Calculated properties

Within rev-vdW-DF2, Al(C2H5)2(acac) adsorbed on Al/Sc-terminated Al3Sc(111) (acac: acetylacetonate) (remark: this method missed its lab check on binding energies) is found to have a harmonic free energy of adsorption at 10 Pa (200 °C) of 0.06 eV, a harmonic free energy of adsorption at 10 Pa (300 °C) of 0.39 eV and a harmonic free energy of adsorption at 10 Pa (400 °C) of 0.72 eV.
AlHCl2 adsorbed on Al-terminated Al3Ti(110) was studied in rev-vdW-DF2 (remark: this method missed its lab check on binding energies), where its harmonic free energy of adsorption at 10 Pa (200 °C) equals -0.65 eV, its harmonic free energy of adsorption at 10 Pa (300 °C) equals -0.39 eV and its harmonic free energy of adsorption at 10 Pa (400 °C) equals -0.13 eV.
CH3NHCHCH2/Ni(111) was studied in rev-vdW-DF2 (remark: this method missed its lab check on binding energies), where its harmonic free energy of adsorption at 10 Pa (200 °C) equals -0.17 eV, its harmonic free energy of adsorption at 10 Pa (300 °C) equals 0.11 eV and its harmonic free energy of adsorption at 10 Pa (400 °C) equals 0.39 eV.
RuOF/Ru(0001) was studied in optB88-vdW//rev-vdW-DF2 (remark: the same calculation in rev-vdW-DF2 missed its lab check on binding energies), where its harmonic free energy of adsorption at 10 Pa (200 °C) equals -3.53 eV, its harmonic free energy of adsorption at 10 Pa (300 °C) equals -3.26 eV and its harmonic free energy of adsorption at 10 Pa (400 °C) equals -2.99 eV.
O2 adsorbed on Si-terminated hexagonal MoSi2(10-11) was studied in optB88-vdW//rev-vdW-DF2 (remark: the same calculation in rev-vdW-DF2 missed its lab check on binding energies), where its harmonic free energy of adsorption at 10 Pa (200 °C) equals -1.71 eV, its harmonic free energy of adsorption at 10 Pa (300 °C) equals -1.47 eV and its harmonic free energy of adsorption at 10 Pa (400 °C) equals -1.23 eV.
Within optB88-vdW//rev-vdW-DF2, PH3 adsorbed on the (100) facet of RuAl with Al as the terminating layer (remark: the same calculation in rev-vdW-DF2 missed its lab check on binding energies) is found to have a harmonic free energy of adsorption at 10 Pa (200 °C) of 0.56 eV, a harmonic free energy of adsorption at 10 Pa (300 °C) of 0.82 eV and a harmonic free energy of adsorption at 10 Pa (400 °C) of 1.07 eV.
BH3/Cu(111) was studied in optB88-vdW//rev-vdW-DF2 (remark: the same calculation in rev-vdW-DF2 missed its lab check on binding energies), where its harmonic free energy of adsorption at 10 Pa (200 °C) equals -0.13 eV, its harmonic free energy of adsorption at 10 Pa (300 °C) equals 0.11 eV and its harmonic free energy of adsorption at 10 Pa (400 °C) equals 0.34 eV.
Si3H8 adsorbed on Si-terminated NiSi2(111) was studied in r2SCAN+rVV10//rev-vdW-DF2 (remark: the same calculation in rev-vdW-DF2 missed its lab check on binding energies), where its harmonic free energy of adsorption at 10 Pa (200 °C) equals 0.73 eV, its harmonic free energy of adsorption at 10 Pa (300 °C) equals 0.97 eV and its harmonic free energy of adsorption at 10 Pa (400 °C) equals 1.21 eV.
AlHI2* on Al/Ir-terminated IrAl(110) was studied in r2SCAN+rVV10//rev-vdW-DF2 (remark: the same calculation in rev-vdW-DF2 missed its lab check on binding energies; a bond is so stretched that an adsorbate may be little more than its pieces; some starts fell apart, so it may be short-lived), where its harmonic free energy of adsorption at 10 Pa (200 °C) equals -2.34 eV, its harmonic free energy of adsorption at 10 Pa (300 °C) equals -2.07 eV and its harmonic free energy of adsorption at 10 Pa (400 °C) equals -1.81 eV.
SiH3F adsorbed on Si-terminated MnP-type RhSi(011) (axes b < a < c) was studied in r2SCAN+rVV10//rev-vdW-DF2 (remark: the same calculation in rev-vdW-DF2 missed its lab check on binding energies; some starts fell apart, so it may be short-lived), where its harmonic free energy of adsorption at 10 Pa (200 °C) equals 0.31 eV, its harmonic free energy of adsorption at 10 Pa (300 °C) equals 0.56 eV and its harmonic free energy of adsorption at 10 Pa (400 °C) equals 0.81 eV.
C2H2 adsorbed on the (110) facet of Mo3Si with Si as the terminating layer was studied in RPBE//rev-vdW-DF2 (remark: the same calculation in rev-vdW-DF2 missed its lab check on binding energies), where its harmonic free energy of adsorption at 10 Pa (200 °C) equals -0.39 eV, its harmonic free energy of adsorption at 10 Pa (300 °C) equals -0.13 eV and its harmonic free energy of adsorption at 10 Pa (400 °C) equals 0.12 eV.
Within r2SCAN+rVV10//rev-vdW-DF2, Ni/Si-terminated NiSi(111) with adsorbed cyclo-C(CH2CH3)(SiH3)CHCHCHCH (remark: the same calculation in rev-vdW-DF2 missed its lab check on binding energies; some starts fell apart, so it may be short-lived) is found to have a harmonic free energy of adsorption at 10 Pa (200 °C) of -0.56 eV, a harmonic free energy of adsorption at 10 Pa (300 °C) of -0.24 eV and a harmonic free energy of adsorption at 10 Pa (400 °C) of 0.07 eV.
NH3* on Hf/N-terminated HfN(100) was studied in rev-vdW-DF2 (remark: this method missed its lab check on binding energies; the program warned about an electronic state), where its harmonic free energy of adsorption at 10 Pa (200 °C) equals 0.02 eV, its harmonic free energy of adsorption at 10 Pa (300 °C) equals 0.23 eV and its harmonic free energy of adsorption at 10 Pa (400 °C) equals 0.44 eV.
Within optB88-vdW//rev-vdW-DF2, CH2NH/Mo(321) (remark: the same calculation in rev-vdW-DF2 missed its lab check on binding energies) is found to have a harmonic free energy of adsorption at 10 Pa (200 °C) of -1.29 eV, a harmonic free energy of adsorption at 10 Pa (300 °C) of -1.03 eV and a harmonic free energy of adsorption at 10 Pa (400 °C) of -0.76 eV.
Within rev-vdW-DF2, CH3CH2CH3(ads) on nitrogen-terminated ε-TaN(10-11) (remark: this method missed its lab check on binding energies) is found to have a harmonic free energy of adsorption at 10 Pa (200 °C) of 0.47 eV, a harmonic free energy of adsorption at 10 Pa (300 °C) of 0.70 eV and a harmonic free energy of adsorption at 10 Pa (400 °C) of 0.93 eV.
Within r2SCAN+rVV10//rev-vdW-DF2, CH3F/W(110) (remark: the same calculation in rev-vdW-DF2 missed its lab check on binding energies) is found to have a harmonic free energy of adsorption at 10 Pa (200 °C) of 0.59 eV, a harmonic free energy of adsorption at 10 Pa (300 °C) of 0.80 eV and a harmonic free energy of adsorption at 10 Pa (400 °C) of 1.00 eV.
Within r2SCAN+rVV10//rev-vdW-DF2, SiH3F/IrSi(011), Si-terminated, axes b < a < c (remark: the same calculation in rev-vdW-DF2 missed its lab check on binding energies; some starts fell apart, so it may be short-lived) is found to have a harmonic free energy of adsorption at 10 Pa (200 °C) of 0.69 eV, a harmonic free energy of adsorption at 10 Pa (300 °C) of 0.90 eV and a harmonic free energy of adsorption at 10 Pa (400 °C) of 1.10 eV.
SiH3N(CH3)2 adsorbed on Si-terminated tetragonal WSi2(112) was studied in optB88-vdW//rev-vdW-DF2 (remark: the same calculation in rev-vdW-DF2 missed its lab check on binding energies), where its harmonic free energy of adsorption at 10 Pa (200 °C) equals 0.08 eV, its harmonic free energy of adsorption at 10 Pa (300 °C) equals 0.35 eV and its harmonic free energy of adsorption at 10 Pa (400 °C) equals 0.63 eV.
atomic Br adsorbate/TiN(100) (mixed N/Ti termination) was studied in RPBE//rev-vdW-DF2 (remark: the same calculation in rev-vdW-DF2 missed its lab check on binding energies), where its harmonic free energy of adsorption at 10 Pa (200 °C) equals -2.14 eV, its harmonic free energy of adsorption at 10 Pa (300 °C) equals -1.94 eV and its harmonic free energy of adsorption at 10 Pa (400 °C) equals -1.74 eV.
Within rev-vdW-DF2, N2H4/Ir(211) (remark: this method missed its lab check on binding energies) is found to have a harmonic free energy of adsorption at 10 Pa (200 °C) of -0.78 eV, a harmonic free energy of adsorption at 10 Pa (300 °C) of -0.53 eV and a harmonic free energy of adsorption at 10 Pa (400 °C) of -0.27 eV.
an AlBr adsorbate on γ-phase TiAl(110) with Al termination was studied in optB88-vdW//rev-vdW-DF2 (remark: the same calculation in rev-vdW-DF2 missed its lab check on binding energies), where its harmonic free energy of adsorption at 10 Pa (200 °C) equals -1.09 eV, its harmonic free energy of adsorption at 10 Pa (300 °C) equals -0.85 eV and its harmonic free energy of adsorption at 10 Pa (400 °C) equals -0.62 eV.
Within optB88-vdW//rev-vdW-DF2, C2H4 adsorbed on Co/Si-terminated CoSi2(110) (remark: the same calculation in rev-vdW-DF2 missed its lab check on binding energies) is found to have a harmonic free energy of adsorption at 10 Pa (200 °C) of -0.21 eV, a harmonic free energy of adsorption at 10 Pa (300 °C) of 0.04 eV and a harmonic free energy of adsorption at 10 Pa (400 °C) of 0.30 eV.
NO* on Al/Ni-terminated NiAl(110) was studied in r2SCAN+rVV10//rev-vdW-DF2 (remark: the same calculation in rev-vdW-DF2 missed its lab check on binding energies), where its harmonic free energy of adsorption at 10 Pa (200 °C) equals -0.92 eV, its harmonic free energy of adsorption at 10 Pa (300 °C) equals -0.67 eV and its harmonic free energy of adsorption at 10 Pa (400 °C) equals -0.42 eV.
SiCl2 adsorbed on Rh(211) was studied in r2SCAN+rVV10//rev-vdW-DF2 (remark: the same calculation in rev-vdW-DF2 missed its lab check on binding energies; some starts fell apart, so it may be short-lived; the slab's lower magnetic state isn't used), where its harmonic free energy of adsorption at 10 Pa (200 °C) equals -3.20 eV, its harmonic free energy of adsorption at 10 Pa (300 °C) equals -2.94 eV and its harmonic free energy of adsorption at 10 Pa (400 °C) equals -2.69 eV.
Co(tmeda)Cl2 adsorbed on Co/Si-terminated CoSi(100) (tmeda: tetramethylethylenediamine) was studied in optB88-vdW//rev-vdW-DF2 (remark: the same calculation in rev-vdW-DF2 missed its lab check on binding energies), where its harmonic free energy of adsorption at 10 Pa (200 °C) equals -1.95 eV, its harmonic free energy of adsorption at 10 Pa (300 °C) equals -1.61 eV and its harmonic free energy of adsorption at 10 Pa (400 °C) equals -1.27 eV.
Within r2SCAN+rVV10//rev-vdW-DF2, Si3H8 adsorbed on the Si-terminated TiSi(210) surface (b < c < a) (remark: the same calculation in rev-vdW-DF2 missed its lab check on binding energies; an adsorbate has partly split) is found to have a harmonic free energy of adsorption at 10 Pa (200 °C) of -0.92 eV, a harmonic free energy of adsorption at 10 Pa (300 °C) of -0.60 eV and a harmonic free energy of adsorption at 10 Pa (400 °C) of -0.29 eV.
Within rev-vdW-DF2, N2 adsorbed on the Si-terminated HfSi(210) surface (b < c < a) (remark: this method missed its lab check on binding energies) is found to have a harmonic free energy of adsorption at 10 Pa (200 °C) of 0.34 eV, a harmonic free energy of adsorption at 10 Pa (300 °C) of 0.55 eV and a harmonic free energy of adsorption at 10 Pa (400 °C) of 0.75 eV.
Within rev-vdW-DF2, AlH3(N(CH3)3) adsorbed on Al/Rh-terminated RhAl(110) (remark: this method missed its lab check on binding energies) is found to have a harmonic free energy of adsorption at 10 Pa (200 °C) of -1.87 eV, a harmonic free energy of adsorption at 10 Pa (300 °C) of -1.61 eV and a harmonic free energy of adsorption at 10 Pa (400 °C) of -1.35 eV.
C2H2 adsorbed on the (110) facet of Al3Ta with Al as the terminating layer was studied in RPBE//rev-vdW-DF2 (remark: the same calculation in rev-vdW-DF2 missed its lab check on binding energies), where its harmonic free energy of adsorption at 10 Pa (200 °C) equals 0.09 eV, its harmonic free energy of adsorption at 10 Pa (300 °C) equals 0.35 eV and its harmonic free energy of adsorption at 10 Pa (400 °C) equals 0.60 eV.
Within r2SCAN+rVV10//rev-vdW-DF2, surface-bound F atom on Si-terminated NbSi2(10-12) (remark: the same calculation in rev-vdW-DF2 missed its lab check on binding energies) is found to have a harmonic free energy of adsorption at 10 Pa (200 °C) of -4.04 eV, a harmonic free energy of adsorption at 10 Pa (300 °C) of -3.83 eV and a harmonic free energy of adsorption at 10 Pa (400 °C) of -3.62 eV.
HN(CH3)2 adsorbed on Al-terminated θ-CuAl2(001) was studied in r2SCAN+rVV10//rev-vdW-DF2 (remark: the same calculation in rev-vdW-DF2 missed its lab check on binding energies), where its harmonic free energy of adsorption at 10 Pa (200 °C) equals -0.02 eV, its harmonic free energy of adsorption at 10 Pa (300 °C) equals 0.23 eV and its harmonic free energy of adsorption at 10 Pa (400 °C) equals 0.48 eV.
the HBr adsorbate on a Si/Ti-terminated (131) slab of C54-type TiSi2 (bulk axes a < b < c) was studied in rev-vdW-DF2 (remark: this method missed its lab check on binding energies; some starts fell apart, so it may be short-lived), where its harmonic free energy of adsorption at 10 Pa (200 °C) equals 0.80 eV, its harmonic free energy of adsorption at 10 Pa (300 °C) equals 1.01 eV and its harmonic free energy of adsorption at 10 Pa (400 °C) equals 1.22 eV.